SrCa3Zn2 in P4/mmm, (101) surface, 14.3 Å film by r2SCAN → average distance from each atom to its closest neighbor 3.212 Å, slab thickness between the outermost nuclei 12.60 Å, minimum atomic pair distance r_min 2.974 Å
Ni₂PdGe₂(010) slab in #6, film 9.2 angstroms in thickness by r2SCAN → average distance from each atom to its closest neighbor 2.374 Å, slab thickness between the outermost nuclei 7.724 Å, minimum atomic pair distance r_min 2.326 Å
Li₂FrAs, (010) film, ca. 14 Å thick, in the ordered crystal's own setting, outermost Li sites occupied by In by PBEsol → average distance from each atom to its closest neighbor 2.884 Å, geometric thickness (center to center of the outermost atoms) 14.03 Å, substituent–host nearest-neighbor distance in the film 2.918 Å
FeRuSrO₆(11-20) slab in #149, film 10.1 angstroms in thickness by r2SCAN → average distance from each atom to its closest neighbor 1.868 Å, slab thickness between the outermost nuclei 10.69 Å, minimum atomic pair distance r_min 1.658 Å
SnInSe₃(001) slab in #2, film 7.2 angstroms in thickness by PBEsol → average distance from each atom to its closest neighbor 2.555 Å, slab thickness between the outermost nuclei 5.912 Å, minimum atomic pair distance r_min 2.386 Å
SrS₂(010) slab in #15, film 9.0 angstroms in thickness by HSE06 → average distance from each atom to its closest neighbor 2.381 Å, slab thickness between the outermost nuclei 7.757 Å, minimum atomic pair distance r_min 2.106 Å
Cu₂Ag(110) slab in #139, film 9.6 angstroms in thickness by r2SCAN → average distance from each atom to its closest neighbor 2.498 Å, slab thickness between the outermost nuclei 7.965 Å, minimum atomic pair distance r_min 2.393 Å
CrAl3, (0001) film, about 9 Å thick, with In for the outermost Al by PBEsol → average distance from each atom to its closest neighbor 2.630 Å, geometric thickness (center to center of the outermost atoms) 7.701 Å, substituent–host nearest-neighbor distance in the film 2.798 Å
V2Mo in I4/mmm, (110) surface, 6.4 Å film by r2SCAN → average distance from each atom to its closest neighbor 2.564 Å, slab thickness between the outermost nuclei 4.324 Å, minimum atomic pair distance r_min 2.541 Å
ScGaO3 in C2/c, (001) surface, 10.6 Å film by HSE06 → average distance from each atom to its closest neighbor 1.847 Å, slab thickness between the outermost nuclei 9.231 Å, minimum atomic pair distance r_min 1.755 Å
Nb2CN in P63/mmc, (11-20) surface, 7.8 Å film by r2SCAN → average distance from each atom to its closest neighbor 2.129 Å, slab thickness between the outermost nuclei 6.274 Å, minimum atomic pair distance r_min 2.077 Å
Mo₂Nb₂CN₃(110) slab in #10, film 5.1 angstroms in thickness by r2SCAN → average distance from each atom to its closest neighbor 2.075 Å, slab thickness between the outermost nuclei 3.861 Å, minimum atomic pair distance r_min 2.041 Å
AlN in P42/mnm, (110) surface, 5.6 Å film by HSE06 → average distance from each atom to its closest neighbor 1.775 Å, slab thickness between the outermost nuclei 3.584 Å, minimum atomic pair distance r_min 1.744 Å
Hf5NbIn2 in I4/mmm, (100) surface, 8.7 Å film by r2SCAN → average distance from each atom to its closest neighbor 2.962 Å, slab thickness between the outermost nuclei 6.961 Å, minimum atomic pair distance r_min 2.836 Å
Bi₈AuNi₃(0001) slab in #148, film 3.7 angstroms in thickness by r2SCAN → average distance from each atom to its closest neighbor 2.817 Å, slab thickness between the outermost nuclei 2.162 Å, minimum atomic pair distance r_min 2.760 Å
LiI in Fm-3m, (110) surface, 8.4 Å film by HSE06 → average distance from each atom to its closest neighbor 2.740 Å, slab thickness between the outermost nuclei 6.725 Å, minimum atomic pair distance r_min 2.713 Å
CaZn2P2 in P-3m1, (10-11) surface, 12.3 Å film by r2SCAN → average distance from each atom to its closest neighbor 2.476 Å, slab thickness between the outermost nuclei 12.01 Å, minimum atomic pair distance r_min 2.306 Å
Rh₂CrTe₄(110) slab in #12, film 7.5 angstroms in thickness by PBEsol → average distance from each atom to its closest neighbor 2.585 Å, slab thickness between the outermost nuclei 6.348 Å, minimum atomic pair distance r_min 2.534 Å
Mo₂W₃Ta₂(10-11) slab in #166, film 11.4 angstroms in thickness by r2SCAN → average distance from each atom to its closest neighbor 2.655 Å, slab thickness between the outermost nuclei 10.48 Å, minimum atomic pair distance r_min 2.546 Å
InNi₃Mg₂(10-10) slab in #194, film 8.8 angstroms in thickness by r2SCAN → average distance from each atom to its closest neighbor 2.494 Å, slab thickness between the outermost nuclei 7.378 Å, minimum atomic pair distance r_min 2.201 Å
AlAg₄(110) slab in #87, film 9.0 angstroms in thickness by r2SCAN → average distance from each atom to its closest neighbor 2.746 Å, slab thickness between the outermost nuclei 7.809 Å, minimum atomic pair distance r_min 2.699 Å
NbTaSi, (110) film, ~9 Å thick ({112} of the parent tetragonal lattice), outermost Ta replaced by W by PBEsol → average distance from each atom to its closest neighbor 2.580 Å, geometric thickness (center to center of the outermost atoms) 6.935 Å, substituent–host nearest-neighbor distance in the film 2.557 Å
VBa₂S₄(001) slab in #139, film 15.6 angstroms in thickness by r2SCAN → average distance from each atom to its closest neighbor 2.628 Å, slab thickness between the outermost nuclei 13.06 Å, minimum atomic pair distance r_min 2.326 Å
Sn₂AgRh₂(101) slab in #127, film 11.4 angstroms in thickness by r2SCAN → average distance from each atom to its closest neighbor 2.664 Å, slab thickness between the outermost nuclei 10.83 Å, minimum atomic pair distance r_min 2.550 Å
ZrHf₂Sc₈(110) slab in #2, film 8.6 angstroms in thickness by r2SCAN → average distance from each atom to its closest neighbor 3.036 Å, slab thickness between the outermost nuclei 7.710 Å, minimum atomic pair distance r_min 2.955 Å
Ru₂LaSi₂N(100) slab in #139, film 6.1 angstroms in thickness by r2SCAN → average distance from each atom to its closest neighbor 2.090 Å, slab thickness between the outermost nuclei 4.103 Å, minimum atomic pair distance r_min 1.731 Å
InHf₅(10-10) slab in #189, film 9.4 angstroms in thickness by r2SCAN → average distance from each atom to its closest neighbor 3.003 Å, slab thickness between the outermost nuclei 7.593 Å, minimum atomic pair distance r_min 2.967 Å
AgIn4 in I4/m, (100) surface, 10.3 Å film by PBEsol → average distance from each atom to its closest neighbor 2.954 Å, slab thickness between the outermost nuclei 9.581 Å, minimum atomic pair distance r_min 2.825 Å
VGeSb(100) slab in #129, film 9.0 angstroms in thickness by PBEsol → average distance from each atom to its closest neighbor 2.613 Å, slab thickness between the outermost nuclei 7.418 Å, minimum atomic pair distance r_min 2.484 Å
CoCrB(110) slab in #69, film 5.3 angstroms in thickness by r2SCAN (remark: doubtful) → average distance from each atom to its closest neighbor 2.065 Å, slab thickness between the outermost nuclei 4.890 Å, minimum atomic pair distance r_min 1.965 Å
Pd₂Pt₄Mg₂B(101) slab in #139, film 18.6 angstroms in thickness by r2SCAN → average distance from each atom to its closest neighbor 2.238 Å, slab thickness between the outermost nuclei 16.46 Å, minimum atomic pair distance r_min 2.048 Å
In₃AgLa₂(11-20) slab in #156, film 9.8 angstroms in thickness by r2SCAN → average distance from each atom to its closest neighbor 3.009 Å, slab thickness between the outermost nuclei 7.811 Å, minimum atomic pair distance r_min 2.832 Å